{"formula": "InGaZnO4", "sg": "P2/m", "case": "P on O's site, Ga and Zn ordered in rows, charge +2, spin 1/2, on the O site with 2 Ga and 2 Zn at a mean 2.03 Å, about C1 symmetry, nucleus: In with 6 O at 2.06 to 2.38 Å, 3.06 Å from the atom with the most spin", "xc": "r2SCAN on HSE06 geometries", "remark": "this charge is never the stable one; the isotropic part lacks core polarization", "isotropic hyperfine coupling constant a_iso for ¹¹⁵In [MHz]": 91.1, "¹¹⁵In dipolar hyperfine coupling T (A∥ = A_iso + 2T) [MHz]": 5.74}
{"formula": "silicon (Si)", "case": "carbon-indium pair (C_i–In_Si), charge 0, spin 1/2, about Cs symmetry, nucleus: In with 5 Si at 2.54 to 3.02 Å, part of the defect, 3.92 Å from the atom with the most spin", "xc": "PBEsol on HSE06 geometries", "remark": "sensitive to the k-mesh; rough, as it's sensitive to the k-mesh; the isotropic part lacks core polarization", "isotropic hyperfine coupling constant a_iso for ¹¹⁵In [MHz]": -13.5, "¹¹⁵In dipolar hyperfine coupling T (A∥ = A_iso + 2T) [MHz]": -2.37}